crystal, space group, system, functional, remark, result
Sc3AlN4, R-3m, "(11-20) surface, 4.7 Å film", DFT-PBEsol, -, mean NN distance 2.070 angstrom; distance between the top and bottom atomic planes of the slab 3.058 angstrom; shortest interatomic distance 1.918 angstrom
ordered Ga0.8Al0.2P (11-20), "R3m, no. 160", 7.7 Å slab, DFT-PBEsol, -, mean NN distance 2.332 angstrom; distance between the top and bottom atomic planes of the slab 6.240 angstrom; shortest interatomic distance 2.318 angstrom
Mg3Cu5 intermetallic, "Amm2, no. 38", "(010) slab, 6.0 Å slab", DFT-PBEsol, -, mean NN distance 2.537 angstrom; distance between the top and bottom atomic planes of the slab 4.948 angstrom; shortest interatomic distance 2.470 angstrom
w-BN (10-10), "P63mc, no. 186", 11.1 Å slab, DFT-PBE, -, mean NN distance 1.516 angstrom; distance between the top and bottom atomic planes of the slab 9.472 angstrom; shortest interatomic distance 1.393 angstrom
B1 CaSe (110), -, 6.3 Å slab, DFT-PBE, -, mean NN distance 2.929 angstrom; distance between the top and bottom atomic planes of the slab 4.261 angstrom; shortest interatomic distance 2.874 angstrom
demicheleite-(I) (BiSI), -, "(010) slab, 4.2 Å slab", DFT-PBEsol, -, mean NN distance 2.729 angstrom; distance between the top and bottom atomic planes of the slab 3.297 angstrom; shortest interatomic distance 2.523 angstrom
tin oxide (SnO2), "P3121, no. 152", "(0001) slab, 6.3 Å slab", DFT-PBEsol, -, mean NN distance 1.974 angstrom; distance between the top and bottom atomic planes of the slab 3.143 angstrom; shortest interatomic distance 1.924 angstrom
ordered PbS0.2Se0.8 (100), "Immm, no. 71", 8.7 Å slab, DFT-PBE, -, mean NN distance 2.850 angstrom; distance between the top and bottom atomic planes of the slab 6.627 angstrom; shortest interatomic distance 2.761 angstrom
tetragonal BaFe2As2 (101), -, 11.4 Å slab, DFT-PBE, doubtful, mean NN distance 2.502 angstrom; distance between the top and bottom atomic planes of the slab 10.22 angstrom; shortest interatomic distance 2.258 angstrom
FeAs4, C2/c, "(001) surface, 20.7 Å film", DFT-PBEsol, doubtful, mean NN distance 2.311 angstrom; distance between the top and bottom atomic planes of the slab 18.68 angstrom; shortest interatomic distance 2.207 angstrom
vacancy-ordered double perovskite Cs2SnI6 (111), -, 20.9 Å slab, DFT-PBE, -, mean NN distance 3.190 angstrom; distance between the top and bottom atomic planes of the slab 17.30 angstrom; shortest interatomic distance 2.898 angstrom
ZnSiCS, "R3m, no. 160", "2D sheet, number of layers: 5", PBE+D3(BJ), -, mean NN distance 1.954 angstrom; thickness excluding van der Waals radii 26.77 angstrom; mean spacing of neighbouring layers 5.898 angstrom
TiGeSi (001), "C2/c, no. 15", 4.4 Å slab, DFT-PBE, -, mean NN distance 2.528 angstrom; distance between the top and bottom atomic planes of the slab 2.451 angstrom; shortest interatomic distance 2.412 angstrom
ordered PbS0.8Se0.2 (010), "Immm, no. 71", 5.9 Å slab, DFT-PBEsol, -, mean NN distance 2.689 angstrom; distance between the top and bottom atomic planes of the slab 3.247 angstrom; shortest interatomic distance 2.662 angstrom
ZrTaMo intermetallic, "Cmmm, no. 65", "(010) slab, 6.9 Å slab", DFT-PBE, -, mean NN distance 2.706 angstrom; distance between the top and bottom atomic planes of the slab 4.527 angstrom; shortest interatomic distance 2.611 angstrom
tantalum oxide (Ta2O5), "Cmmm, no. 65", "(010) slab, 19.5 Å slab", DFT-r2SCAN, -, mean NN distance 1.933 angstrom; distance between the top and bottom atomic planes of the slab 17.56 angstrom; shortest interatomic distance 1.882 angstrom